| Formula | Symmetry | Case | Theory | Result |
|---|---|---|---|---|
| AlN | - | germanium-vacancy pair (Ge_Al–V_N), +1 charge state, S = 1/2, symmetry close to Cs | DD-PBE0 on HSE06 geometries | integrated spin density summed over all Al sites 0.45 electrons; integrated spin density summed over all Ge sites 0.23 electrons; integrated spin density summed over all N sites 0.33 electrons |
| α-Al2O3 | R-3c | Hf on Al's site next to La on Al's site, charge +2, spin 1/2, about C1 symmetry | HSE06 hybrid DFT | integrated spin density summed over all Al sites -0.02 electrons; integrated spin density summed over all Hf sites 0.00 electrons; integrated spin density summed over all La sites 0.03 electrons; integrated spin density summed over all O sites 0.99 electrons |